First-principles data

Q: What does r2SCAN give for a (311)-oriented surface of rock-salt indium phosphide (remark: perhaps lowered by a distortion)?
A: The γ_surf is 0.51 J/m2.
As measured, InP (F-43m) has a surface energy of 0.86 J/m² ((110) face, fracture surface energy).

Q: What does r2SCAN give for a (001)-oriented surface of LiCaH (space group #129)?
A: The γ_surf is 0.55 J/m2.

Q: What does r2SCAN give for a (10-11)-oriented surface of Zr2MnFe3 (space group #166)?
A: The γ_surf is 2.27 J/m2.

Q: What does r2SCAN give for a (110)-oriented surface of MoPd8 (space group #139)?
A: The γ_surf is 1.60 J/m2.

Task: estimate the r2SCAN result for a (01-12)-oriented surface of PbZnF6 (space group #148) (remark: may be polar).
Answer: γ_surf 1.15 J/m2

Task: estimate the r2SCAN+rVV10 result for the (210) surface of Cd4OS3 (space group Pmn21).
Answer: γ_surf 0.60 J/m2

Task: estimate the r2SCAN result for the (101) surface of Cu2B2Te3S (space group C2).
Answer: γ_surf 0.32 J/m2

Q: What does r2SCAN give for a (310)-oriented surface of spinel zinc gallate (remark: may be polar)?
A: The γ_surf is 1.60 J/m2.

Q: What does r2SCAN+U give for a (100)-oriented surface of Ba4FeTaO8 (space group #65)?
A: The γ_surf is 0.50 J/m2.

Task: estimate the r2SCAN result for a (10-14)-oriented surface of BaSrAuN (space group #160).
Answer: γ_surf 0.37 J/m2

Task: estimate the r2SCAN+rVV10 result for a (201)-oriented surface of SeI3 (space group #12).
Answer: γ_surf 0.12 J/m2

Task: estimate the r2SCAN+rVV10 result for a (001)-oriented surface of PdSeI2 (space group #2).
Answer: γ_surf 0.18 J/m2